First-principles data

compound	space group	system	functional	remark	result
amorphous Ta<sub>4</sub>N<sub>5</sub> with one Ta atom replaced by Sb	-	mean over sites	r2SCAN	a learned potential made the glass	Bader charge of Sb 0.97 e; Bader volume of Sb 18.2 Å³; magnetic moment of Sb 0 μB; distance from Sb to its nearest atom 2.07 Å
nickel monoaluminide (NiAl)	Pm-3m, #221	vacancy-assisted Sb migration, on Al's site, paired with a vacancy of Al	r2SCAN	-	Bader charge of Sb (at the transition state) -0.08 e; magnetic moment of Sb (at the transition state) 0 μB; relaxation volume (at the transition state) 7.5 Å³; shortest Sb-Ni distance (at the transition state) 2.51 Å; shortest Sb-Al distance (at the transition state) 2.90 Å